Calculated properties

compound & space group & case & theory & remark & result \\
\hline
bare amorphous InGaZnO4 & - & C atom (in C2H8NSi; bonded to 3 H and N; C-N 1.48 Å) of reacted SiH3(NMe2) (split into C2H8NSi (on O and Zn) and H (on Ga)), coverage 0.86 per nm² & HSE06 ΔSCF on r2SCAN+rVV10 geometries & its lab check passed, but had no case like this; one small patch, and a learned potential made the glass; other products may be lower & C 1s binding energy (referenced to the vacuum level of the adsorbate-free surface, calibrated to one measured line) 292.19 eV \\
amorphous In-Ga-Zn oxide (In:Ga:Zn = 4:1:1) & - & In atom (bonded to 5 O and 1 H; to 6 O without the defect; 1.90 Å from the defect) at an O vacancy holding one H (charge +1; as H on metal; the missing O was bonded to 2 In and 1 Ga; nearest metals In at 2.0 Å, In at 2.2 Å, Ga at 2.9 Å, In at 3.3 Å and In at 3.9 Å) & r²SCAN & not checked against measurements; a learned potential made the glass; includes a lasting rearrangement of the glass; without the cell's charged background, about 0.2 eV higher per unit of positive charge; with the core hole its sign may differ & ΔE$_B$(In 1s, initial state) with respect to the pristine-film In average 0.78 eV; initial-state In 1s core-level shift (CLS) from the same atom's binding energy in the pristine structure 0.42 eV \\
diamond (Fd-3m) with B on 1.56% of the C sites (2.8×10²¹ cm⁻³) & - & periodic array of neutral dopants, at the undoped r2SCAN lattice, no spin-orbit coupling & HSE06 on r2SCAN geometries & not checked against measurements & free holes per dopant 1; theoretical undoped band-gap energy E$_{g0}$ 5.295 eV \\
gas-phase dissociation GeCl2(NMe2)2⁻ → GeCl2(NMe2) + NMe2⁻ & - & - & ωB97M-V//ωB97X-D3(BJ) & not checked against measurements & fragmentation energy at 0 K 3.45 eV \\
otherwise clean Si(001)-2×1, with its top layer of Ge & - & reaction SiCl2* → SiCl* + Cl* (decomposition of an adsorbed fragment; the group's Cl moves to a surface Ge atom that is two bonds from its site) bridging the two atoms of one dimer (Ge and Ge), 2.36 nm² cell & transition-state theory on RPBE//r2SCAN+rVV10 & r2SCAN+rVV10 missed its lab check on barriers & log10 of the rate constant in s⁻¹ at 400 °C 6.8; log10 of the rate constant in s⁻¹ at 600 °C 8.1; log10 of the rate constant in s⁻¹ at 800 °C 8.9; log10 of the rate constant in s⁻¹ at 1000 °C 9.5 \\
pair of neutral Ti and Pb atoms in vacuum & - & lowest-energy state found, with respect to the isolated atoms & scalar-relativistic MP2 & not checked against measurements; lacks spin-orbit coupling, which matters here; less sure, as one determinant describes the pair poorly & interatomic potential at 1.6 Å 17.52 eV; interatomic potential at 2.4 Å -0.457 eV \\
hydrogen-passivated Si(100)-2×1 surface with a single H on every dimer atom & - & O atom (in C5H9O2; bonded to H and C; donating an H bond to O) of reacted acetylacetone (enol) (turned into C5H9O2 (with H from the slab, on Si)), coverage 0.85 × 10¹⁴ cm⁻² & r2SCAN ΔSCF on r2SCAN+rVV10 geometries & other products may be lower & O 1s binding energy (referenced to the vacuum level of the adsorbate-free surface, calibrated to one measured line) 537.36 eV \\
the gas-phase reaction WO2 → WO + O & - & - & CCSD(T)//PBE0-D3(BJ) & not checked against measurements; spin-orbit coupling is treated only roughly; a ground state's spin is unsure & BDE_298 659.2 kJ/mol \\
Mo$_3$Se$_4$ & R$\bar{3}$, rhombohedral & at the r2SCAN equilibrium geometry & PBEsol + Boltzmann transport with a constant relaxation time & the same calculation in r2SCAN missed its lab check on Hall coefficients for a constant mean free path & 295 K ordinary Hall coeff. (low field, B along a, − for electrons, + for holes) 9.60 ×10⁻¹⁰ m³/C; initial slope dρ_H/dB of the ordinary Hall resistivity at 295 K for B ∥ c (negative if electron-like) 18.2 ×10⁻¹⁰ m³/C; ordinary R$_H$ at 295 K (low-field limit, directional average, negative if electron-like) 12.5 ×10⁻¹⁰ m³/C \\
an O vacancy in amorphous In-Ga-Zn oxide (In:Ga:Zn = 2:3:1) & - & 174-atom sample no. 7 & HSE06 + transition-state theory with r2SCAN prefactors & a learned potential made the glass; not checked against measurements; a lower path may be missing & log₁₀ D$_q$ (cm² s⁻¹), q = +2, at 100 °C -24.5; log₁₀ D$_q$ (cm² s⁻¹), q = +2, at 200 °C -19.4; log₁₀ D$_q$ (cm² s⁻¹), q = +2, at 300 °C -16.0; log₁₀ D$_q$ (cm² s⁻¹), q = +2, at 400 °C -13.7 \\
O vacancy in TaN(001)/a-HfO$_2$/TaN(001) & - & N = 8.0×10¹³ cm⁻², 1.9 Å from the electrode's outermost plane at interface 2, site with 2 Hf and 1 Ta bonds & r²SCAN & one site in one model; the defect moves or rebonds away from this site; includes a wider rearrangement of the stack; another form of the defect shifts it differently; only its sign was checked against measurements & ΔΦ$_B$,n (> 0 when the effective work function increases) 0.22 eV \\
organosilicate glass (SiCOH) with one methyl group to three Si (modelled as Si30C10O55H30) & - & one N2 molecule, at one cell's bottleneck, centred 1.79 Å from the nearest atom of the undisturbed glass, closest contact N to H 2.48 Å & transition-state theory on r2SCAN+rVV10 & not checked against measurements; the glass is a bond-switching model; what the saddle joins is unconfirmed; the top is approximate, as no saddle converged; uncertain by an order of magnitude or more; a real film may be far more permeable & base-10 logarithm of the gas permeability of that cell in mol/(m·s·Pa) at 25 °C in the dilute limit -15.1; base-10 logarithm of the gas permeability of that cell in mol/(m·s·Pa) at 200 °C in the dilute limit -14.6; base-10 logarithm of the gas permeability of that cell in mol/(m·s·Pa) at 400 °C in the dilute limit -14.3 \\
tetragonal (P42/nmc) Hf0.5Zr0.5O2 with Gd on 6.25% of the cation sites and compensating vacancies on 1.56% of the O sites & - & stress-free, one quasi-random Hf15Zr15Gd2O63 cell & r2SCAN+rVV10 & - & Q$_{Bader}$(Gd), mean 2.22 e; Q$_{Bader}$(Hf), mean 2.73 e; Q$_{Bader}$(Zr), mean 2.70 e; Q$_{Bader}$(O), mean -1.36 e \\
Cl⁻ + Se(SH)⁺ ion-pair channel of gas-phase SeCl(SH) under electron impact & - & - & PBE0-D3(BJ)//ωB97X-D3(BJ) & not checked against measurements; a ground state's spin is unsure & thermochemical onset at 0 K 7.96 eV \\
amorphous phase of In-Ga-Zn-O with 2:2:1 cation stoichiometry & - & Ga atom (bonded to 4 O; 2.73 Å from the defect) at interstitial H (charge +1; as a hydroxyl; nearest metals In at 2.6 Å, Ga at 2.6 Å, In at 2.7 Å, Ga at 2.7 Å and Ga at 3.0 Å) & LAK on r2SCAN geometries & such values missed their lab check; a learned potential made the glass & C_Q (e²qQ/h) of ⁷¹Ga -12.6 MHz \\
AlTi$_2$N & P6$_3$/mmc, hexagonal & vacancy-mediated migration of Co, on the Al sublattice, in a pair with one Al vacancy & RPBE on r2SCAN geometries & the same calculation in r2SCAN missed its lab check; diffusion in real samples may be far faster & diffusion activation energy at the equilibrium vacancy concentration, bulk Al reference 3.74 eV \\
gaseous O2 & - & name: oxygen & ωB97M-V//ωB97X-D3(BJ) & not checked against measurements & anion vertical detachment energy 0.89 eV \\
bare Ru(0001) surface & - & C atom (in C5H7CuO2; bonded to O and 2 C; one of 2 alike) of the adsorbed product of the step Cu(acac)2 → Cu(acac)* + acac*, coverage 0.99 × 10¹⁴ cm⁻² & RPBE ΔSCF on r2SCAN+rVV10 geometries & its lab check passed, but had no case like this; the product may have lower forms & binding energy E$_b$ of the carbon 1s level with respect to the Fermi energy after calibration to one experimental line 285.61 eV \\
bare β-Si3N4(0001) & - & C atom (bonded to 3 H and C; C-C 1.48 Å) of intact adsorbed acetylacetone (enol), coverage 0.67 per nm² & PBEsol ΔSCF on r2SCAN+rVV10 geometries & not checked against measurements; the surface is metastable, as it has a lower form; at best metastable, as a reacted form is lower & C 1s BE shift from Hacac vapor (reference atom: C bonded to 3 H and C, heavy-neighbor distance 1.50 Å) 0.64 eV \\
amorphous phase of In-Ga-Zn-O with 3:1:2 cation stoichiometry & - & O atom (bonded to 2 In and 1 Zn; 3.85 Å from the defect) at interstitial H (charge -1; as H on metal; nearest metals Zn at 1.8 Å, In at 1.9 Å, In at 2.8 Å, Zn at 3.1 Å and Ga at 3.3 Å) & r²SCAN & such values missed their lab check; a learned potential made the glass; usually not the lowest form at this charge & NQCC C_Q for ¹⁷O 4.12 MHz; asymmetry parameter η of the electric field gradient tensor 0.55 \\
reaction Mo((CH3)3CN)2(N(CH3)2)2* → Mo((CH3)3CN)(N(CH3)2)2* + (CH3)3CN* on Si-terminated hexagonal MoSi2(10-11) & - & - & harmonic transition-state theory on optB88-vdW//rev-vdW-DF2 & the same calculation in rev-vdW-DF2 missed its lab check on barriers; the saddle has no imaginary mode on a rigid slab & log10 of the rate constant of the forward reaction in s⁻¹ at 200 °C 6.0; log10 of the rate constant of the forward reaction in s⁻¹ at 300 °C 7.1; log10 of the rate constant of the forward reaction in s⁻¹ at 400 °C 7.9; log10 of the site-normalized backward rate constant in s⁻¹ at unit coverages, 300 °C -6.2; log10 of the reaction probability per gas-surface collision at 300 °C 0.0 \\
amorphous phase of In-Ga-Zn-O with 2:1:3 cation stoichiometry & - & In atom (bonded to 6 O; 3.05 Å from the defect) at interstitial H (charge -1; as H on metal; nearest metals Zn at 1.7 Å, In at 2.0 Å, Zn at 3.0 Å, In at 3.0 Å and Zn at 3.5 Å) & HSE06 on r2SCAN geometries & such values missed their lab check, which had only other elements; a learned potential made the glass; usually not the lowest form at this charge & ¹¹⁵In C_Q -327 MHz \\
a-SiO$_2$ (4.1 OH/nm²) & - & reaction [C2F3O2]* + Ru(tmm)(CO)3 → [C2F3O2]Ru(tmm)(CO)2* + CO (Ru(tmm)(CO)3 = tricarbonyl(trimethylenemethane)ruthenium) at a full inhibitor layer of CF3COOH (bound by CF3COOH + OH* → C2O2F3* + H2O; 3.4 per nm²), surface cell area 1.45 nm², p = 10 Pa & transition-state theory on rev-vdW-DF2//r2SCAN+rVV10 & not checked against measurements; an unconfirmed saddle; one patch of a glass that a learned potential made; the slab has a lower form; with estimated vibrations & k$_B$ T² d ln k/dT for the reaction from the adsorbed state at 250 °C 1.83 eV; log10 of the first-order rate constant for reaction of the adsorbed species, in s⁻¹, at 250 °C -5.7; base-10 logarithm of the reverse rate coefficient in s⁻¹ at 250 °C 7.9; log10 γ (γ = reaction probability per collision) at 250 °C -19.5 \\
first transition state in the aqueous cleavage of the Si-N bond of Si(NH2)3-N(SiH3)2 (a cluster model of silicon nitride) by water (helped by F⁻) & - & 3 further explicit waters, etchant at 1 mol/L, associative path; at this point: Si-O forms and 2 H transfers & B3LYP-D4/C-PCM & - & Si–N(leaving group) distance 1.785 Å; imaginary frequency magnitude 1004 cm^-1; forming Si–O bond distance 1.869 Å; angle between the incoming and leaving groups at the reaction center 87 deg \\